DFT results

Compound, Symmetry, Method, net spin moment [Bohr magnetons per atom]
K2FeF5, Pnma, r2SCAN+U, 0.00
PbGe2F10, P-1, DFT-r2SCAN, 0.00